DFT results

Calculations on the post-reaction complex for the gas-phase ligand metathesis InH(CH₃)₂ + BH₃ → InH₂(CH₃) + BH₂CH₃ (total electron spin 0) with ωB97X-D3(BJ) yield a B-C distance (bond that the reaction forms) of 1.60 Å and a B-C Mayer bond order (bond that the reaction forms) of 1.15.